Simulation summary

SrF3 in Cmcm
functional: r2SCAN
saturation magnetization: 0.20 T

Sr5Si2P in I4/mcm
functional: r2SCAN
net magnetization: 0.00 Bohr magnetons per atom